Calculations on monoclinic Al₃Ga₃PAs₂Sb₃ (Cm) with LDA (remark: doubtful: it includes the strain energy of another functional's geometry) yield an energy of mixing from Ga6PAs2Sb3 and Al6PAs2Sb3 in the Cm structure of 20.72 meV/atom.